Calculated properties

K2Te3Zr (space group P21/c, no. 14) was studied in r2SCAN+rVV10, where its E_f equals -1.21 eV per atom.
AlGaSe4Sr (space group P4/nbm, no. 125) was studied in r2SCAN+rVV10, where its E_f equals -1.34 eV per atom.